formula & symmetry & functional & remark & result \\
\hline
V$_{3}$W$_{5}$ & Im$\bar{3}$m, No. 229 & GGA-PBEsol & - & volume 15 Å3/atom \\
Sn$_{2}$P$_{2}$Te$_{5}$ & P$\bar{3}$m1, No. 164 & r2SCAN+rVV10 & - & crystallographic density D$_{x}$ 6.120 g cm⁻³; average nearest-neighbor distance 2.917 Å; unit-cell edge length a 4.146 Å; cell length c 17.08 Å; average nearest-neighbor distance at the 6-coordinate Sn site 3.098 Å \\
NbRhSi & F$\bar{4}$3m, No. 216 & WC & - & calculated smallest direct gap 0.779 eV \\
Na2Li2Cd2Se3S & C2 & HISS+SOC & - & calculated band-gap energy 2.3 eV \\
HgZn$_{3}$Te$_{4}$ & Amm2, No. 38 & HISS+SOC & - & volume 30 Å3/atom \\
In$_{5}$PSb$_{4}$ & Imm2, No. 44 & r2SCAN meta-GGA & - & heat of formation -0.2 eV per atom \\
HfZr$_{3}$ & Pmm2, No. 25 & rVV10 & doubtful: it includes the strain energy of another functional's geometry & heat of formation 0.0 eV per atom \\
VH & Cccm & PET-OMAD-S (machine-learned potential) & without LO-TO splitting & highest optical phonon frequency at Γ 1641 cm-1 \\